{"formula": "Mg adatom on Os(0001)", "xc": "transition-state theory on PBEsol with r²SCAN+rVV10's prefactor", "remark": "the same calculation in r2SCAN+rVV10 missed its lab check on barriers; only a scale, as the barrier is under 3 kT", "rate per path of hopping in the easiest direction (100 °C) [s⁻¹]": 1.5e+11, "rate per path of hopping in the easiest direction (250 °C) [s⁻¹]": 3.4e+11, "rate per path of hopping in the easiest direction (400 °C) [s⁻¹]": 5.4e+11}
{"formula": "amorphous In-Ga-Zn oxide (In:Ga:Zn = 2:3:1)", "case": "O atom (bonded to 1 In and 2 Ga; to 1 In and 3 Ga without the defect; 3.68 Å from the defect) at an O vacancy holding two H (charge +2; as one H on metal and a hydroxyl; the missing O was bonded to 2 In and 2 Ga; nearest metals Ga at 1.9 Å, Ga at 2.4 Å, In at 2.5 Å, In at 3.0 Å and In at 3.4 Å)", "xc": "HSE06 on r²SCAN geometries", "remark": "such values missed their lab check; a learned potential made the glass", "quadrupole coupling C_Q of ¹⁷O [MHz]": 5.18}
{"formula": "rutile GeO2", "case": "Al_Ge–Al_Ge, charge -1, spin 1/2, about Cs symmetry, nucleus: O with 2 Ge at 1.85 to 1.88 Å and 1 Al at 1.88 Å, 2.65 Å from the atom with the most spin, mean of 2 alike", "xc": "HSE06", "principal ¹⁷O hyperfine value (smallest in size) [MHz]": 1.27, "principal ¹⁷O hyperfine value (middle in size) [MHz]": 1.35, "principal ¹⁷O hyperfine value (largest in size) [MHz]": -11.9, "core-polarization part of the isotropic ¹⁷O hyperfine coupling [MHz]": 3.42}
{"formula": "V_O–N complex near the a-HfO2/a-In2O3 interface", "case": "in the amorphous HfO2, 2.0 Å away from interface 1", "xc": "HISS", "remark": "one site in one model; the passivant doesn't stay bonded at the defect; the defect moves or rebonds away from this site; includes a wider rearrangement of the stack; the same calculation in HSE06 missed its lab check", "transition level above valence band of amorphous In2O3 (+5/+4) [eV]": 1.43}
{"formula": "GaP", "case": "Pd_Ga center, spin state with total moment 1 μB for defect charge -2 and 0 μB for defect charge -3", "xc": "r2SCAN", "remark": "this method missed its lab check", "transition level above valence band (-2/-3) [eV]": 1.69, "transition level below conduction band (-2/-3) [eV]": 0.16}
{"formula": "reaction Mo(PhMe)2(g) + 6 H2(g) → Mo(s) + 7 C2H4(g)", "xc": "ωB97M(2) with measured sublimation enthalpies", "remark": "the same calculation in ωB97M-V missed its lab check", "reaction enthalpy at 298 K [eV]": 1.71}
{"formula": "amorphous Al2O3 on an amorphous InGaZn4O7 substrate", "case": "added N atom (bonded to 2 Al at 1.86 to 1.91 Å, 1 Ga at 1.95 Å and 1 Zn at 1.99 Å; 1.3 Å into the amorphous Al2O3 from the interface) at an O vacancy with 2 N in place of 2 O beside it (charge +2; 1.2 Å into the amorphous Al2O3 from the interface) in a stack", "xc": "HSE06 ΔSCF", "remark": "atoms' shifts narrowly missed their lab check; one small model of the interface; includes a wider rearrangement of the stack", "core-level N 1s binding energy (on a scale that puts the mean O 1s line of the amorphous Al2O3 at 531 eV, calibrated to one measured line of each element) [eV]": 397.40}
{"formula": "reaction 5/2 Zr(CH3O)(MeCp)2(CH3)(g) + Si2Cl6(g) → ZrSi2(s) + 3/2 ZrCl4(g) + 5 cyclo[C(CH2)CHCHCHCH](g) + 5/4 C2H2(g) + 5/2 CO(g) + 35/4 H2(g)", "xc": "rev-vdW-DF2", "remark": "this method missed its lab check, putting depositions too far uphill", "electronic reaction energy [eV]": 17.80, "reaction free energy with each gas at 1 bar (200 °C) [eV]": 5.23, "reaction free energy with each gas at 1 bar (300 °C) [eV]": 3.09, "reaction free energy with each gas at 1 bar (400 °C) [eV]": 0.94}
{"formula": "step SiH4* → SiH3* + H* on hfac-precovered Rh(111) (1.3 hfac/nm²)", "case": "1.57 nm² cell, hfac: hexafluoroacetylacetonate", "xc": "r²SCAN+rVV10//rev-vdW-DF2", "remark": "the same calculation in rev-vdW-DF2 missed its lab check on clean surfaces' barriers; an adsorbed state may be short-lived; only a state on top of the layer, and a chemisorbed one may have been missed; it may split as it lands; no saddle, as the path falls straight to the products; the slab's lower magnetic state isn't used; further bonds break past the saddle", "energy of the proposed path's top above the adsorbed reactant [eV]": 0.02}
{"formula": "bare (0001) surface of α-Al2O3", "case": "ordered monolayer of the carboxylic acid C12H25NO2 (R-COOH → RCOO* + H*, R = 11-aminoundecyl, H* on a surface anion), Γ = 5.11 molecules nm⁻², 1/cell", "xc": "optB88-vdW on rev-vdW-DF2 geometries", "remark": "not checked against measurements", "reaction energy per molecule (from the uncoated surface and the gas, negative if favourable) [eV]": -3.62}
{"formula": "SiO2(101) (α-cristobalite, single SiOH: 4.9 nm⁻²)", "case": "C atom (in C6H13O3V; bonded to 3 H and C; C-C 1.49 Å; one of 2 alike) of the adsorbed product of the step O-VO(OiPr)2* + H → O-VO(OiPr)(OCMe2)* + H2 (earlier: VO(OiPr)3 binds at O-H and loses OiPr as iPrOH), adsorption density 0.61 nm⁻²", "xc": "PBEsol ΔSCF on r²SCAN+rVV10 geometries", "remark": "not checked against measurements; the product may have lower forms; less sure, as electrons probably drifted into a level that the hole pulls down", "core-level C 1s binding-energy shift (relative to C bonded to 3 H and C in gaseous VO(OiPr)3) [eV]": 0.34}
{"formula": "bare (111)-oriented nickel surface", "case": "C atom (in C2H5; bonded to 3 H and C) of the adsorbed product of the step ZnEt2 → ZnEt* + Et*, adsorption density 1.20 nm⁻²", "xc": "r²SCAN+rVV10", "remark": "the product may have lower forms", "shortest bond length C-H [Å]": 1.09, "longest bond length C-H [Å]": 1.10, "bond length C-C [Å]": 1.54, "height above the adsorbate-free surface's top heavy atom [Å]": 2.8}
{"formula": "aqueous-phase scission of the silicon–oxygen bond in SiF3-OSiH3 (a molecular model for SiO2) by the OH⁻ ion", "case": "4 additional explicit water molecules, 1 M etchant, associative mechanism", "xc": "ωB97M-V/C-PCM//B3LYP-D4", "remark": "this method missed its lab check; the change with temperature is unreliable", "log10 of the Eyring rate per bond in s⁻¹ (80 °C, 1 mol/L of etchant)": 2.7}
{"formula": "fluorinated monoclinic HfO2(-111) surface with 18.3 F atoms per nm²", "case": "recoil ejection of O from the surface, T = 0 K, cell area A = 1.31 nm², E_recoil = 18.95 eV, outward and ⊥ surface, O bound to 4 substrate Hf atoms, height −2.94 Å relative to the topmost atom, single trajectory", "xc": "r²SCAN molecular dynamics", "magnetic moment within the O's atomic spheres (at 48.35 fs) [μB]": 1.35, "magnetic moment within the O's atomic spheres (at 66.13 fs) [μB]": 1.45, "magnetic moment within the O's atomic spheres (at 89.08 fs) [μB]": 1.57, "magnetic moment within the O's atomic spheres (at 115.1 fs) [μB]": 1.57, "magnetic moment within the O's atomic spheres (at 142.24 fs) [μB]": 1.57}
{"formula": "AlN", "case": "Mn_Al center, charge +1, spin 3/2, about Cs symmetry, nucleus: Al with 4 N at 1.87 to 1.94 Å, 3.13 Å from the atom with the most spin", "xc": "r²SCAN on HSE06 geometries", "quadrupole coupling eQVzz/h of ²⁷Al [MHz]": 4.66, "net spin on the atom (in its Voronoi cell) [electrons]": 0.007}
{"formula": "a-InGaZnO (In:Ga:Zn = 1:1:4)", "case": "Zn atom (bonded to 4 O at 1.96 to 2.07 Å), sample 6, generated by quenching, no defect introduced", "xc": "r2SCAN", "remark": "such values missed their lab check; a learned potential made the glass", "quadrupole coupling C_Q of ⁶⁷Zn [MHz]": 13.3, "field-gradient asymmetry η": 0.24}